Compound; Space group; System; Theory; Work function Φ [eV]
TaWAu; P4/nmm; (001) surface; DFT-PBEsol; 5.1
W4BeB4; Cmcm; (131) surface; DFT-r2SCAN; 4.8
tetragonal CsCu2Sb(001); P4/nmm, No. 129; -; r²SCAN+rVV10; 1.3
tetragonal Y2MgAs2Te(001); P4/nmm, No. 129; -; DFT-r2SCAN; 4.8